Simulation summary

crystal, method, Al-F distance in the transition state (breaking bond) [Å], magnitude of the transition state's imaginary frequency (rigid slab) [cm-1], net Bader charge on the adsorbate in the transition state [e], zero-point correction to the forward barrier [eV]
the reaction AlF* → Al* + F* on Al-terminated NiAl(100), rev-vdW-DF2, 3.09, 70, -0.83, -0.02